First-principles data

At the r²SCAN level, Zn7S2Se2Te3 (C2/m, #12) shows a theoretical density of 6.173 g/cm³, a nearest-neighbor distance averaged over all atoms of 2.576 angstrom, an a of 17.30 angstrom, a cell length b of 3.744 angstrom, a c of 9.623 angstrom and an angle β between the conventional lattice vectors a and c of 113.5 °.